r2SCAN+rVV10//rev-vdW-DF2 run on reaction Ti(N(CH3)2)3(Cp)* → Ti(cyclo[CCHCHCHCH])(N(CH3)2)3* + H* on Si-terminated C54-TiSi2(111) precovered with 17.6 Ti per nm², slab cell with a surface area of 1.82 nm² (remark: the same calculation in rev-vdW-DF2 missed its lab check on clean surfaces' barriers; the program warned about an electronic state; the clean surface was searched harder than the layer; it binds differently on the clean surface) finished: ETS(covered) − ETS(clean), both relative to the gas phase = -3.43 eV